DFT results

Co$_2$Pt$_3$Ni$_2$ (space group #107); LDA; net spin moment 0.81 μB/atom
C15 CaPt$_2$, same cell size and shape as CaRh$_2$; MACE-MPA-0 (machine-learned potential) (remark: without LO-TO splitting); highest optical phonon frequency at Γ 225 cm-1
Pt$_2$Si$_3$ (space group #194); LAK; DOS within ~0.2 eV of E$_F$ 0.246 states/eV per atom
CsBe$_4$As$_3$ (space group #123), under uniaxial strain of -1.5% in the [001] direction; r²SCAN; hole effective mass (harmonic mean over directions) 0.280 m_e; strain energy 1.013 meV per atom; axial stress under uniaxial loading (tensile positive) -1.107 GPa
HP2-silicon(IV) sulfide; LDA (remark: doubtful); hole effective mass (harmonic mean over directions) 1.663 m_e
scheelite-type CaMoO4 (space group I41/a), -2% biaxial strain in the (001) plane; PBEsol; strain energy 6.320 meV per atom; average in-plane normal stress (+ tensile, − compressive) -3.876 GPa
Li$_2$InNiF$_8$ (space group #65), pressure: 9 GPa; HSE06; lattice parameter a 6.291 angstrom; unit cell dimension b 6.263 angstrom; lattice constant c 6.168 angstrom; D$_{calc}$ 4.638 g/cm³; mean nearest-neighbor separation 1.864 angstrom; shortest Ni–X distance (X in the first shell) 1.760 angstrom
Ti8CuPdZn2 (space group I4/mmm); PBEsol; minimum optical phonon frequency ω$_{min}$ at the Γ point (imaginary modes negative) 84.85 cm-1
Sr$_3$Mg$_2$Ag$_2$P$_4$ (space group #164); PET-MAD-S 1.6 (machine-learned potential); C$_{44}$ 38.72 GPa; Poisson's ratio (Voigt–Reuss–Hill average) 0.211; longitudinal sound speed in the polycrystalline material 5.127 km/s; S-wave velocity of the polycrystalline material 3.104 km/s; θ$_D$ from the mean sound velocity 357.4 K
MgCd3Se3Te (space group Pmm2), +1% biaxial strain in the (001) plane; PBEsol; DOS within ~0.2 eV of E$_F$ 0.226 states/eV per atom; strain energy 1.422 meV per atom; average in-plane normal stress (+ tensile, − compressive) 1.089 GPa
Mg$_3$OSe$_2$ (space group #71); MS0; calculated minimum direct energy gap 2.004 eV
Mg$_2$Fe$_{10}$As$_3$P (space group #5); MACE-MPA-0 (machine-learned potential) (remark: doubtful: it relaxed to a cell whose proportions differ from the given one's by over 8%); volume per atom 13.3 Å³ per atom